Simulation summary

Within HSE06 on r2SCAN geometries, an In atom (bonded to 5 O; 2.55 Å from the defect) at interstitial H (charge +1; as a hydroxyl; nearest metals Zn at 2.5 Å, In at 2.6 Å, Ga at 2.6 Å, Zn at 2.6 Å and Zn at 2.8 Å) in amorphous InGaZnO4 of low density (4.75 g/cm³) (remark: such values missed their lab check, which had only other elements; a learned potential made the glass; includes a lasting rearrangement of the glass) is found to have a quadrupole coupling C_Q of ¹¹⁵In of 186 MHz.